DFT results

Crystal & Space group & Case & Functional & Result \\
\hline
PbMn2I6 & C2/m & sheet, 1 layer & HSE12s & theoretical band gap 3.79 eV \\
AuCu2AlS4 & No. 121 & Cd_Al, 1 in 4 & r²SCAN & lattice parameter a 5.377 Å; unit-cell parameter c 10.70 Å; avg. dopant–NN distance (4 neighbors) 2.507 Å; ΔV_atom/V_atom 1.538 % \\